- cubic MgZrNi4 intermetallic in F-43m: LDA dimensionless spin-fluctuation-mediated repulsion μₛ 0.10
- trigonal nickel aluminum silicide Ni2Al2Si in P3m1: LDA dimensionless spin-fluctuation-mediated repulsion μₛ 0.03
- MoPt2 in Immm: LDA dimensionless spin-fluctuation-mediated repulsion μₛ 0.09